First-principles data

Crystal  System  Method  Weight of Sb-centered 5p orbitals in the relaxed anion's excess-electron orbital [%]  Weight of Cl-centered 3p orbitals in the relaxed anion's excess-electron orbital [%]  Weight of O-centered 2p orbitals in the relaxed anion's excess-electron orbital [%]  RMS radius of the excess-electron orbital in the relaxed anion [Å]
gaseous SbCl2(OiPr)  name: dichloro(isopropoxo)antimony  ωB97M-V//ωB97X-D3(BJ)  78  14  4  1.9